Compound & Space group & Theory & Result \\
\hline
KNi2Se2 & I4/mmm & r2SCAN+rVV10 & theoretical density 5.30 g/cm³; energy relative to competing phases 29 meV per atom; cohesive energy 3.86 eV/atom; DOS at the Fermi level 0.51 per eV per atom \\
half-Heusler ThNiSn & - & r2SCAN & theoretical density 9.63 g/cm³; energy relative to competing phases -107 meV per atom; cohesive energy 5.35 eV/atom \\
Li$_{2}$Bi & Cmcm & r2SCAN+rVV10 & theoretical density 5.79 g/cm³; energy relative to competing phases 38 meV per atom; DOS at the Fermi level 0.22 per eV per atom \\
NbOCl$_{3}$·H$_{2}$O & P2$_{1}$/m & r2SCAN & theoretical density 2.54 g/cm³; cohesive energy 4.21 eV/atom \\